First-principles data

WTa4C5 in I4/m, uniaxial strain ε = +1.5% along [001]
functional: LDA (VWN)
near-Fermi-level density of states (DOS, window half-width ≈ 0.2 eV): 0.360 states/eV per atom

Zr3Ge3N8 in R-3m
functional: DFT-PBEsol
computed direct band gap: 1.478 eV

AuCl, 2D form, using the AuBr cell parameters
functional: DFT-PBE
CBM effective mass: 2.70 m₀

Ni2Pt in I4/mmm, uniaxial strain ε = +1.6% along [110]
functional: DFT (LDA)
near-Fermi-level density of states (DOS, window half-width ≈ 0.2 eV): 1.720 states/eV per atom
average band velocity magnitude at EF: 2.680 10⁵ m/s
spin polarization P close to the Fermi level: -65.95 %
maximum local spin moment: 0.703 μB